Computed values

At the rev-vdW-DF2 level, the hexagonal CoS (101̄0) surface (film 11.4 angstroms in thickness) shows a N(E) within ~0.2 eV of E_F of 0.864 states/eV per atom. At the r²SCAN+SOC level, La3ZnIn2 in P4/mmm shows a N(E) within ~0.2 eV of E_F of 0.799 states/eV per atom. At the HISS level, the (110) surface of WNi2 in Immm (10.6 Å film) shows a N(E) within ~0.2 eV of E_F of 0.420 states/eV per atom. According to HSE06, the AuIn₃ (001) surface in Pmmn (film 18.1 angstroms in thickness) (remark: doubtful) has a N(E) within ~0.2 eV of E_F of 0.316 states/eV per atom. According to GGA-PBEsol, the TiMo₂ (110) surface in I4/mmm (film 4.4 angstroms in thickness) has a N(E) within ~0.2 eV of E_F of 1.648 states/eV per atom. At the GGA-PBEsol level, Zr₂PdSi₂ in Immm shows a N(E) within ~0.2 eV of E_F of 0.627 states/eV per atom, an arithmetic mean of the Voigt and Reuss shear moduli of 98.61 GPa, a polycrystalline Young's modulus (Hill) of 246.7 GPa, a Voigt-Reuss-Hill Poisson ratio ν_VRH of 0.251, a polycrystalline longitudinal elastic wave velocity v_l of 6.560 km s⁻¹ and a transverse wave speed c_T in a polycrystalline solid of 3.784 km s⁻¹. According to HSE06, the Hf₃Ti₂C₂N₃ (010) surface in Imm2 (film 6.7 angstroms in thickness) has a N(E) within ~0.2 eV of E_F of 0.219 states/eV per atom. According to r²SCAN, CaMgPt2Al2 in P-3m1 has a N(E) within ~0.2 eV of E_F of 0.378 states/eV per atom. According to TM, the RhZn₂Ga (0001) surface in P6₃/mmc (film 15.8 angstroms in thickness) has a N(E) within ~0.2 eV of E_F of 0.477 states/eV per atom. At the HSE06 level, the Sc₅S₆ (010) surface in C2/m (film 16.3 angstroms in thickness) shows a N(E) within ~0.2 eV of E_F of 0.343 states/eV per atom. According to LDA, the Ge₅Si₃C₂ (100) surface in Imm2 (film 7.2 angstroms in thickness) has a N(E) within ~0.2 eV of E_F of 0.284 states/eV per atom. At the HSE06 level, TaNbMoMn in F4̄3m shows a N(E) within ~0.2 eV of E_F of 0.695 states/eV per atom and a Fermi velocity averaged over the Fermi surface of 5.296 10⁵ m/s. At the r²SCAN level, the V₂IrC (112̄0) surface in R3m (film 5.6 angstroms in thickness) shows a N(E) within ~0.2 eV of E_F of 0.920 states/eV per atom. According to HSE06, the CuAl₃ (112̄0) surface in R3̄m (film 5.6 angstroms in thickness) (remark: doubtful) has a N(E) within ~0.2 eV of E_F of 0.252 states/eV per atom. At the vdW-DF-cx level, RhZn₈ in I4/mmm shows a N(E) within ~0.2 eV of E_F of 0.259 states/eV per atom. According to r²SCAN, the (110) surface of CrRh2 in I4/mmm (9.4 Å film) has a N(E) within ~0.2 eV of E_F of 1.092 states/eV per atom. At the mBEEF level, Ti2CrIr in Fm-3m shows a N(E) within ~0.2 eV of E_F of 0.677 states/eV per atom, a Fermi velocity averaged over the Fermi surface of 3.639 10⁵ m/s, a near-E_F spin polarization of -76.05 % and a maximum site-projected spin moment of 1.681 μ_B. At the HISS level, the Ir₂Ni (001) surface in Pnma (film 15.8 angstroms in thickness) shows a N(E) within ~0.2 eV of E_F of 0.800 states/eV per atom. According to BEEF-vdW, U2Rh2In in P4/mbm has a N(E) within ~0.2 eV of E_F of 1.944 states/eV per atom, a near-E_F spin polarization of 61.64 % and a maximum site-projected spin moment of 1.906 μ_B. According to r²SCAN, the (100) surface of PtSi2 in Pnnm (11.3 Å film) has a N(E) within ~0.2 eV of E_F of 0.459 states/eV per atom. According to r²SCAN+rVV10, LaYNiCu in Amm2 has a N(E) within ~0.2 eV of E_F of 0.799 states/eV per atom. According to GGA-PBEsol, the (110) surface of Ti4Nb3 in I4/mmm (11.5 Å film) has a N(E) within ~0.2 eV of E_F of 1.634 states/eV per atom. At the SG4 level, Ag₈Sb in I4/mmm shows a N(E) within ~0.2 eV of E_F of 0.280 states/eV per atom. According to GGA-PBEsol, PtAg₂Cu₄ in R3m has a N(E) within ~0.2 eV of E_F of 0.322 states/eV per atom, an arithmetic mean of the Voigt and Reuss shear moduli of 50.01 GPa, a polycrystalline Young's modulus (Hill) of 136.1 GPa, an elastic modulus C11 of 258.5 GPa, an elastic modulus C12 of 136.7 GPa and an elastic modulus C13 of 109.0 GPa.